DFT results

We ran PBEsol on HSE06 geometries on Pt in an interstitial position (Pt_i) in 4H-SiC (4H polytype, charge -1, spin 1/2, about C1 symmetry, nucleus: C with 4 Si at 1.81 to 1.89 Å, 1.81 Å from the atom with the most spin) and found that its isotropic ¹³C hyperfine coupling a is 26.1 MHz, its axial ¹³C hyperfine coupling b (A∥ = a + 2b) is 3.57 MHz and its net spin on the atom (in its Voronoi cell) is 0.040 electrons. We ran DD-PBE0 on HSE06 geometries on the B-O pair (B_C–O_C) in cubic C [Fd-3m] (charge 0, spin 1/2, about Cs symmetry, nucleus: C with 3 C at 1.48 Å, with the most spin) and found that its isotropic ¹³C hyperfine coupling a is 145 MHz, its axial ¹³C hyperfine coupling b (A∥ = a + 2b) is 78.4 MHz and its net spin on the atom (in its Voronoi cell) is 0.664 electrons.